Computed values

Formula & Symmetry & Method & Remark & Mixing energy relative to Nb₃Fe and V₃Fe in the P4/mmm structure [meV per atom] \\
\hline
FeVNb₂ & P4/mmm & r²SCAN & doubtful: it includes the strain energy of another functional's geometry & 77.75 \\
Fe₂V₃Nb₃ & Fmmm & GGA-PBEsol & - & 93.24 \\